crystal; space group; functional; electronic DOS in a window of about ±0.4 eV centered on the Fermi energy [states/eV per atom]
TaWN2; Pmm2; WC; 0.397